Simulation summary

When a cadmium-on-gallium substitution (Cd_Ga) (site 4 of 5) in InGa5P4As2 [#8] (1/15 substitution) is calculated with DFT-LDA (remark: doubtful: it includes the strain energy of another functional's geometry), the substitution energy E_sub is 1.21 eV. We ran r2SCAN meta-GGA on an aluminum-on-germanium substitution (Al_Ge) in GaGe2Bi [#122] (1/16 substitution) and found that its substitution energy E_sub is 0.23 eV. When a germanium-on-aluminum substitution (Ge_Al) (site 1 of 5) in ScAl5N6 [#156] (1/20 substitution) is calculated with r²SCAN+D3(BJ) (remark: doubtful: it includes the strain energy of another functional's geometry), the substitution energy E_sub is 4.18 eV. We ran r2SCAN meta-GGA on a tin-on-gallium substitution (Sn_Ga) in V3GaC2 [#194] (1/8 substitution) and found that its substitution energy E_sub is 0.88 eV. We ran r²SCAN+SOC on a platinum-on-gold substitution (Pt_Au) (site 1 of 3) in Ba3Au4 [#148] (1/16 substitution) (remark: doubtful: it includes the strain energy of another functional's geometry) and found that its substitution energy E_sub is -0.14 eV. We ran DFT (PBEsol) on an arsenic-on-magnesium substitution (As_Mg) (4-fold site) in hexagonal Mg3BN3 (1/18 substitution) and found that its substitution energy E_sub is 4.72 eV. When a silicon-on-carbon substitution (Si_C) (next to 2 Mo, 1 Ti and 3 Zr) in Zr2TiMoC4 [#2] (1/16 substitution) is calculated with r²SCAN+SOC (remark: doubtful: it includes the strain energy of another functional's geometry), the substitution energy E_sub is 2.29 eV. When a zirconium-on-molybdenum substitution (Zr_Mo) in MoB [#15] (1/14 substitution) is calculated with AM05 (remark: doubtful: it includes the strain energy of another functional's geometry), the substitution energy E_sub is -0.50 eV. We ran PET-OMat-S (machine-learned potential) on an iron-on-nickel substitution (Fe_Ni) in Ti3Ni2Si4 [#12] (1/8 substitution) and found that its substitution energy E_sub is 0.33 eV. When an indium-on-ruthenium substitution (In_Ru) in B20 RuGe (1/16 substitution) is calculated with PET-OMat-S (machine-learned potential), the substitution energy E_sub is 1.30 eV. When a ruthenium-on-germanium substitution (Ru_Ge) in GeS2 [#137] (1/8 substitution) is calculated with HSE06+D3(BJ) (remark: doubtful: it includes the strain energy of another functional's geometry), the substitution energy E_sub is 1.77 eV. We ran r²SCAN+rVV10 on a nickel-on-platinum substitution (Ni_Pt) (4-fold site) in Ba2Pt3CuGe4 [#21] (1/9 substitution) and found that its substitution energy E_sub is 0.99 eV. We ran r2SCAN meta-GGA on an antimony-on-germanium substitution (Sb_Ge) (site 4 of 7) in SnGe5 [#25] (1/20 substitution) and found that its substitution energy E_sub is 0.76 eV. We ran r2SCAN meta-GGA on a ruthenium-on-titanium substitution (Ru_Ti) in L12 TiPd3 (1/8 substitution) and found that its substitution energy E_sub is 3.13 eV. When In substituting for Si (site 2 of 2) in MgBeSi2As4 [I-4] (1 in 10) is calculated with r2SCAN meta-GGA, the substitution energy E_sub is 0.29 eV. We ran HSE06 hybrid DFT on a cadmium-on-arsenic substitution (Cd_As) in KAs4O6Br [#191] (1/12 substitution) (remark: doubtful: it includes the strain energy of another functional's geometry) and found that its substitution energy E_sub is 2.62 eV.